DFT results

Crystal, Case, Method, Remark, Nuclear quadrupole interaction constant C_Q(¹¹⁵In) [MHz], η_Q
amorphous InGaZnO4, "In atom (bonded to 5 O; to 6 O without the defect; 2.47 Å from the defect) at an O vacancy (charge +2; the missing O was bonded to 1 In, 1 Ga and 1 Zn; nearest metals Ga at 2.3 Å, In at 2.5 Å, Zn at 2.7 Å, Ga at 2.7 Å and Ga at 3.2 Å)", r2SCAN, "such values missed their lab check, which had only other elements; a learned potential made the glass", -160, 0.84